Within r²SCAN, orthorhombic Au2 Li1 Sn2 [Pmmn] is found to have a formation energy per atom of -0.3 eV atom⁻¹.